At the B2GP-PLYP-D3(BJ)//ωB97X-D3(BJ) level, the gas-phase dissociation WCl5(PMe3) → WCl5 + PMe3 (remark: not checked against measurements) shows a D_0 of 1.74 eV.
According to B2GP-PLYP-D3(BJ)//ωB97X-D3(BJ), the unimolecular decomposition of MoOClI(g) to MoClI(g) and O(g) (remark: not checked against measurements) has a D_0 of 6.88 eV.
At the ωB97M-V//ωB97X-D3(BJ) level, the unimolecular decomposition of CHF3(g) to CHF2(g) and F(g) (remark: not checked against measurements) shows a D_0 of 5.44 eV.
According to B2GP-PLYP-D3(BJ)//ωB97X-D3(BJ), the gas-phase dissociation RuO3F → RuO2F + O (remark: not checked against measurements) has a D_0 of 3.04 eV.